Simulation summary

r2SCAN+rVV10 run on RbSb (C2/m, monoclinic) finished: largest atom-resolved magnetic moment = 0.11 μB, magnetic polarization J = 0.03 T, unsigned degree of spin polarisation at E_F = 45 %, min(E_non-FM) − E_FM = 12 meV per magnetic atom
r2SCAN+U+rVV10 fit to orders, Monte Carlo run on CoNiTl2Cl6 (P4/mmm, tetragonal), transition: Néel finished: T_N (fit to magnetic configurations) = 284 K
DFT (PBE) run on Zr2TaC2H2 (R-3m, rhombohedral) finished: D_calc = 8.58 g/cm3, decomposition energy (negative if stable) = -57 meV/atom, E_coh per atom = 6.57 eV/atom, Fermi-level density of states = 0.26 per eV per atom
r2SCAN meta-GGA run on PdCo (Pm-3m, cubic) finished: largest atom-resolved magnetic moment = 2.17 μB, magnetic polarization J = 0.00 T, unsigned degree of spin polarisation at E_F = 0.0 %, min(E_non-FM) − E_FM = -16 meV per magnetic atom [measured: PdCo (phase not stated): saturation moment per atom 1.16 μB; PdCo (phase not stated): ordered moment 2 μB (for Co, neutron diffraction)]
r2SCAN+rVV10 run on CrYS3 (Pnma, orthorhombic) finished: calculated E_g^dir = 1.10 eV
r2SCAN+rVV10 with independent particles and HSE06's gap, at 589 nm run on KAs4O6(N3) (P6/mmm), gap: HSE06, wavelength: 589, thickness: 500 finished: real part of the refractive index at 589 nm (provided the direct gap exceeds the photon energy) = 1.95, double refraction at 589 nm (if that is longer than the direct-gap wavelength) = 0.149
r2SCAN meta-GGA run on Ni3Sc3GeAs2 (P-62m, hexagonal) finished: heat of formation = -1.00 eV/atom
r2SCAN meta-GGA run on CaCu5-type Ir5Th finished: heat of formation = -0.46 eV/atom
DFT (PBEsol) run on CsAs3F10 (Cm, monoclinic), compare: mixture finished: PBEsol equilibrium volume = 20.45 A^3/atom, PBEsol formation energy = -2.247 eV/atom
DD-r2SCANH with spin-orbit coupling run on YBO3 (C2221) finished: lowest direct band-to-band transition energy minus band gap in DD-r2SCANH = 0.02 eV
r2SCAN meta-GGA run on Sn3Pt3ZrTh2 (Cm, monoclinic) finished: heat of formation = -1.14 eV/atom
r2SCAN meta-GGA run on Pt9Ca2B6 (R-3m, rhombohedral) finished: mean atomic volume = 15.0 A^3/atom
diffusion Monte Carlo on cohesion (with LDA's fixed nodes, against r2SCAN+rVV10) run on BrF2 (P1, triclinic) finished: diffusion Monte Carlo correction to the cohesive energy = -0.29 eV/atom
r2SCAN+rVV10 run on Sn2BF7 (C2, monoclinic) finished: D_calc = 3.95 g/cm3, E_coh per atom = 4.66 eV/atom
HSE06 hybrid DFT run on ordered Cs0.5Na0.5PS3 (C2, monoclinic) finished: calculated E_g^dir = 3.74 eV
r2SCAN meta-GGA run on SnRh3Lu2 (P63/mmc, hexagonal) finished: net magnetization = 0.00 μ_B/atom
r2SCAN meta-GGA run on NbVP (Pnma) finished: incompressibility = 227 GPa
r2SCAN+rVV10 run on Ag2NaSb (I-42d, tetragonal) finished: mean atomic volume = 26.6 A^3/atom
DFT (PBE) run on OsVSi (P63/mmc, hexagonal) finished: heat of formation = -0.32 eV/atom
r2SCAN meta-GGA run on BePt2La (Cmcm, orthorhombic) finished: heat of formation = -1.09 eV/atom
r2SCAN meta-GGA run on ScSrCl5 (P21/c, monoclinic) finished: heat of formation = -2.59 eV/atom
r2SCAN meta-GGA run on Cr2TlTe4 (Fd-3m, cubic) finished: largest atom-resolved magnetic moment = 3.33 μB, magnetic polarization J = 0.34 T, unsigned degree of spin polarisation at E_F = 22 %, min(E_non-FM) − E_FM = 53 meV per magnetic atom
r2SCAN meta-GGA run on SnYLi (P63/mmc, hexagonal) finished: mean atomic volume = 23.3 A^3/atom
DFT (PBE) run on Ni3CsS4 (P6/mmm, hexagonal) finished: largest atom-resolved magnetic moment = 0.23 μB, magnetic polarization J = 0.06 T, unsigned degree of spin polarisation at E_F = 87 %, min(E_non-FM) − E_FM = 0.0 meV per magnetic atom
r2SCAN meta-GGA run on MgReO3 (R-3) finished: magnetisation μ_0M computed with the r²SCAN functional = 0.00 T
HSE06 hybrid DFT run on CaKSb (F-43m, cubic) finished: calculated E_g = 2.19 eV
G0W0@r2SCAN (with r2SCAN's spin-orbit coupling added) run on GaTl2NaF6 (Fm-3m, cubic) finished: calculated G0W0+SOC direct band gap = 7.15 eV, calculated offset of the smallest direct gap above the band gap in G0W0 with SOC = 0.00 eV
r2SCAN meta-GGA run on FeTi4B7 (Pmm2, orthorhombic) finished: D_calc = 4.85 g/cm3, decomposition energy (negative if stable) = 144 meV/atom, E_coh per atom = 6.42 eV/atom, Fermi-level density of states = 0.20 per eV per atom
r2SCAN+rVV10 run on AlCsGe3O8 (P42/m, tetragonal) finished: heat of formation = -2.19 eV/atom
r2SCAN+U run on MgMnFeF6 (P-421m) finished: mean atomic volume = 12.1 A^3/atom
r2SCAN+U run on LiNiO2 (C2/m) finished: D_calc = 4.84 g/cm3 [measured: LiNiO2 (layered, R-3m): density 4.8 g/cm³ (theoretical (crystallographic) density)]
r2SCAN meta-GGA run on Tl2Co3Se4 (Ibam) finished: largest atom-resolved magnetic moment = 2.18 μB, magnetic polarization J = 0.00 T, min(E_non-FM) − E_FM = -164 meV per magnetic atom